Simulation summary

Task: estimate the scalar-relativistic MP2 result for a free pair of neutral antimony and gold atoms (lowest electronic state found, relative to the separate atoms) (remark: not checked against measurements).
Answer: interatomic potential at 1.5 Å 35.04 eV, interatomic potential at 1.6 Å 21.33 eV, interatomic potential at 1.8 Å 6.677 eV, interatomic potential at 2 Å 0.664 eV, interatomic potential at 2.2 Å -1.586 eV and interatomic potential at 2.4 Å -2.198 eV

Task: estimate the ωB97M-V/SMD//B3LYP-D4 with no outer waters result for aqueous-phase [ReO3F(OH)]− (distorted trigonal bipyramidal, singlet).
Answer: Re–F Wiberg BO 0.36, minimum Wiberg index of the Re=O bonds 1.48, max WBI(Re–O_oxo) 1.53 and Wiberg bond index (WBI) between Re and the hydroxo ligand 0.69

Q: What does r2SCAN give for an In atom (neighbours O at 2.11, 2.11 and 2.14 Å; nearest metal In at 3.16 Å; 1.76 Å from the defect) with the most spin in its sphere at an O vacancy (charge +1; the missing O was bonded to 1 In, 1 Ga and 2 Zn; nearest metals In at 1.8 Å, Zn at 2.2 Å, Zn at 2.6 Å, Ga at 3.0 Å and Ga at 3.6 Å) in amorphous InGaZnO_x (In/Ga/Zn molar ratio 3/1/2) (remark: a learned potential made the glass; this form is never the stable one in HSE06)?
A: The integrated s spin density within the atom's PAW sphere is 0.150 electrons, the n_p↑ − n_p↓ within the atomic PAW sphere is 0.086 electrons and the atomic d spin population ρ_d within the PAW radius is 0.000 electrons.

Q: What does r²SCAN+rVV10 give for tricarbonyl(cycloheptatriene)molybdenum adsorbed on a full inhibitor layer of butanal (bound by butanal → C4H8O*; 0.9 per nm²) on amorphous Si3N4 with 4.3 NH2 and 4.3 NH per nm² (1.16 nm² cell) (remark: one patch of a glass that a learned potential made; the slab has a lower form)?
A: The shortest distance from the molecule's H to the surface's N is 2.44 angstrom, the vertical position of the precursor's Mo atom relative to the topmost non-hydrogen atom of the unperturbed layer, positive above is -1.2 angstrom and the Bader charge of the adsorbate is -0.03 e.

Task: estimate the r²SCAN+rVV10 result for the reaction Hf-O + NH3 → Hf-NH2 + H-O of one molecule with one Hf-O bond in HfSiO4 in the amorphous state (at one 1.97 Å bond picked for a low transition state and for a low product, with the attacked Hf bonded to 6 O, and the leaving O to 2 Hf at an angle of 107° to the bond, in the product) (remark: a learned potential made the glass; other bonds change too; the attacked bond doesn't fully break).
Answer: Bader charge on the attacked Hf atom 2.67 e, QTAIM charge of the leaving O atom -1.32 e, Bader charge of the molecule-derived N -1.43 e and net Bader charge on the transferring H 0.66 e

Q: What does PBE0-D3(BJ)/SMD//B3LYP-D4 give for the acetic acid attack in water that cleaves the In–P bond of an In(OH)2(H2O)-PH2 cluster used to model InP (3 further explicit waters, etchant at 1 mol/L, a path on which the metal first binds the new group) (remark: this method missed its lab check; includes the metal's uptake of water; the metal may hold too few waters)?
A: The relative Gibbs energy of IM3 (bond unbroken, new non-aqua ligand on the metal center, separated reactants = 0, 25 °C) is 2.8 kJ/mol and the Gibbs energy ΔG of the post-reactive complex relative to the reactants at infinite separation (25 °C) is 6.6 kJ/mol.

Q: What does RPBE give for CoSi2 (space group Fm-3m) (fluorite-type structure, in uniaxial strain normal to (111), lateral lattice held) (remark: not checked against measurements; in r2SCAN an instability sets in before the peak)?
A: The ideal strength under uniaxial strain (first maximum of the true stress) is 31.4 GPa and the engineering strain at the peak of the tensile stress–strain curve is 28.5 %.

Task: estimate the optB88-vdW//r²SCAN+rVV10 result for Hf(NO3)4 adsorbed on a full inhibitor layer of (dimethylamino)trimethylsilane (bound by SiMe3(NMe2) + H* → SiC3H9* + C2H7N; 2.8 per nm²), less one molecule per cell, on amorphous SiO2 with 4.1×10¹⁴ OH/cm² (1.45 nm² cell) (remark: not checked against measurements; one patch of a glass that a learned potential made; the slab has a lower form).
Answer: molecular adsorption energy (negative if bound) -1.15 eV

Q: What does RPBE//rev-vdW-DF2 give for the reaction Al(CH3)2* + RuCl2(CO)3* → Al(CH3)2Cl* + RuCl(CO)3* on Al-terminated RuAl(100) (remark: this method puts whole depositions too far uphill)?
A: The ΔE_rxn (species adsorbed separately) is -0.91 eV.

Task: estimate the r2SCAN result for a free-standing 1.16 nm thick (100) film of Ir (space group Fm-3m) (6 atomic layers, with 6.7 N atoms/nm² adsorbed in an ordered layer on the top face) (remark: this method missed its lab check on elements' work functions; the adsorbed layer is unstable against desorbing as molecules).
Answer: WF (avg. of top and bottom faces) 5.61 eV

Task: estimate the harmonic transition-state theory on RPBE//rev-vdW-DF2 result for the reaction C2H4* → CH2CH* + H* on Si-terminated MnP-type RhSi(011) (axes b < a < c).
Answer: log10 k_fwd (s⁻¹) at 200 °C 2.4, log10 k_fwd (s⁻¹) at 300 °C 4.2, log10 k_fwd (s⁻¹) at 400 °C 5.5, log10 of the reverse reaction rate per site in s⁻¹ at unit coverages and 300 °C 4.9 and log₁₀ of the surface reaction probability per collision from the gas phase at 300 °C -8.6

Task: estimate the r²SCAN+rVV10 result for one NO molecule in a-C:H with 36 at.% H (modeled as C96H54) (at one cell's bottleneck, in a ring of 17 C atoms, centred 1.46 Å from the nearest atom of the undisturbed glass, closest contact N to H 1.98 Å) (remark: the glass is a bond-switching model; the search can miss sites where the gas takes an electron or reacts; a lower path may be missing).
Answer: hopping distance for the barrier crossing 3.0 angstrom, maximum net displacement of a glass atom in the jump over the barrier 0.7 angstrom, single-hop migration barrier from the shallower site (coarser settings) 0.34 eV and migration energy E_m for that individual jump from its deeper side, computed with coarser settings 0.96 eV